First-principles data

| compound | system | method | remark | result |
|---|---|---|---|---|
| CHCHC(C(C)(CH))CHCHC adsorbed on Ru(10-11) | - | rev-vdW-DF2 | - | shortest bond from adsorbate C to surface Ru 2.04 Å; longest C-C bond length within the adsorbate 1.48 Å; C-H bond length within the adsorbate 1.15 Å |
| cyclo[CH2CHCHCHCHCH] on Ru/Si-terminated CsCl-type RuSi(110) | - | rev-vdW-DF2 | - | shortest bond from adsorbate C to surface Ru 2.29 Å; shortest bond from adsorbate C to surface Si 1.97 Å; longest C-C bond length within the adsorbate 1.52 Å |
| CO adsorbed on the Al-terminated RuAl(100) surface pre-covered by 5.6 I nm⁻² | in-plane cell area 1.07 nm² | rev-vdW-DF2 | the surface itself rearranges | shortest bond from adsorbate C to surface Ru 1.85 Å; C-O bond length within the adsorbate 1.18 Å |